compound & space group & system & lab value & theory & theoretical band gap Eg [eV] \\
\hline
half-Heusler LiZnAs & F-43m & (110) surface, 16.6 Å film & bulk LiZnAs (F-43m): band gap 1.5 eV (direct) & HSE06 & 1.55 \\
LuPb2(100) surface & I4/mmm, #139 & 9.6-Å-thick slab & - & HISS & 0.00 \\
Hf3SiN & - & film with its surfaces parallel to the (110) planes, thickness t ≈ 10 Å (ordered-cell indices), Ti substitution at the outermost Hf sites & - & HSE06 & 0.00 \\
Ba2Ag4Sn2SeS5Te2 & P1, #1 & - & - & HSE06 & 1.30 \\
TlF(010) surface & Pmmn, #59 & 4.4-Å-thick slab & - & WC & 3.88 \\
CsInBr2 & C2/c, #15 & - & - & mTASK & 4.39 \\
Y2Al & Pnma, #62 & - & - & BEEF-vdW & 0.00 \\
Al5As2Sb3 & Cm, #8 & - & - & GW (G0W0 from HSE06) & 1.68 \\